Simulation summary

Within PBEsol on HSE06 geometries, Ca on Ga's site next to interstitial Ga in β-Ga2O3 (C2/m) (charge +1, spin 1/2, on the Ga site with 6 O at a mean 2.00 Å, about C1 symmetry, nucleus: Ga with 4 O at 1.86 to 1.93 Å and 1 Ga at 2.47 Å, part of the defect, 2.47 Å from the atom with the most spin) (remark: this charge is never the stable one; the isotropic part lacks core polarization) is found to have a ⁶⁹Ga isotropic hyperfine coupling of 932 MHz and a dipolar hyperfine coupling T(⁶⁹Ga) (A∥ = A$_{iso}$ + 2T) of 34.7 MHz. Gallium-site osmium in gallium nitride (charge +3, spin 1, about C3v symmetry, nucleus: Ga with 4 N at 1.91 to 2.09 Å, 3.24 Å from the atom with the most spin, mean of 3 alike) was studied in r2SCAN on HSE06 geometries (remark: the isotropic part lacks core polarization; in a test radical the isotropic part was over 25% off the all-electron value), where its ⁶⁹Ga isotropic hyperfine coupling equals 25.9 MHz and its dipolar hyperfine coupling T(⁶⁹Ga) (A∥ = A$_{iso}$ + 2T) equals 4.19 MHz. Within DD-PBE0 on HSE06 geometries, phosphorus-site oxygen adjacent to an interstitial hydrogen atom in gallium phosphide (charge +1, spin 1/2, about Cs symmetry, nucleus: Ga with 4 P at 2.35 to 2.36 Å, 3.73 Å from the atom with the most spin, mean of 2 alike) (remark: this charge is never the stable one; the isotropic part lacks core polarization) is found to have a ⁶⁹Ga isotropic hyperfine coupling of 70.9 MHz and a dipolar hyperfine coupling T(⁶⁹Ga) (A∥ = A$_{iso}$ + 2T) of 4.92 MHz.